Formula; Symmetry; Case; observed; Theory; Remark; Result
Ti₃N₂H; P-3m1; -; -; DFT (r2SCAN); -; cell volume per atom 9.4 Å³/atom
LiGe; P2/m; -; -; DFT (r2SCAN); -; ΔE_f -0.25 eV/atom
CsTaI₆; R-3; -; -; DFT (r2SCAN); -; "density 5.08 g/cm3; energy above the lowest-energy combination of other phases 13 meV atom⁻¹; energy of cohesion 2.90 eV/atom"
PrPd₂Ag₇; P4/mmm; -; -; DFT (r2SCAN); -; "minimum eigenvalue of the electron-phonon resistivity tensor ρ_e-ph at 300 K 7.34 μΩ cm; ratio of the resistivity along the least conductive direction to that along the most conductive 2.24; phonon-limited resistivity at 77 K from the Ziman formula (r2SCAN) 1.78 μΩ cm; phonon-limited temperature coefficient of resistivity α (r2SCAN, 300 K) 0.347 % per K; Drude momentum relaxation time at T = 300 K calculated with r²SCAN 24.2 fs; Drude plasma frequency calculated with r2SCAN 4.74 eV"
Na₂ZnSnSe₄; C2; -; -; r2SCAN+rVV10; -; cell volume per atom 26.3 Å³/atom
K2Sn2O3; I213; -; -; G0W0 from r2SCAN (with r2SCAN's spin-orbit coupling added); -; "calculated E_g^dir (G0W0+SOC) 2.39 eV; calculated energy difference between the lowest direct and fundamental quasiparticle gaps (G₀W₀ including spin–orbit coupling) 0.03 eV"
SrGaAlO₄; P2₁; start: r²SCAN; -; GW (G0W0 from r2SCAN); -; calculated band gap 6.63 eV
SrPt₂P; P6₂22; -; -; DFT (r2SCAN); -; "density 10.64 g/cm3; energy above the lowest-energy combination of other phases -2 meV atom⁻¹; energy of cohesion 5.19 eV/atom; density of states at the Fermi energy 0.41 per eV per atom"
Y2PtAg; Pmc21; -; -; DFT (r2SCAN); -; ΔE_f -0.84 eV/atom
SrAlSnH; P3m1; temperature: 600, doping: 20; -; scattering in proportion to the density of states in r2SCAN with spin-orbit coupling; -; "Seebeck coefficient at 600 K and an electron concentration of 10²⁰ cm⁻³ with a scattering rate proportional to the density of states -188 μV K⁻¹; Seebeck coefficient at 600 K and a hole concentration of 10²⁰ cm⁻³ (scattering rate proportional to the DOS) 37 μV K⁻¹"
MgAg₇; R-3m; -; -; DFT (r2SCAN); -; ΔE_f -0.01 eV/atom
Rb2Cu2ZrS4; C2/m; -; -; a calculation of effective masses (r2SCAN on HSE06's structure, without spin-orbit coupling); or more; maximum eigenvalue of the hole effective-mass tensor 50 m0
Cs₆TlPb₈; R-3; -; -; DFT (r2SCAN); -; plasma frequency ratio (largest/intermediate) 12.0
Ir₄CdB₃; Pmmm; -; -; DFT (r2SCAN); -; rms Fermi velocity 6.81 10⁵ m/s
T2-molybdenum borosilicide; -; -; band gap = 0 eV (Mo5SiB2 type (T2 phase), a metal, no gap); DFT (r2SCAN); -; calculated band gap 0.00 eV
Sr₂(CO₃)(SeO₃); P2₁/m; -; -; DFT (PBEsol); -; calculated E_g^dir 4.75 eV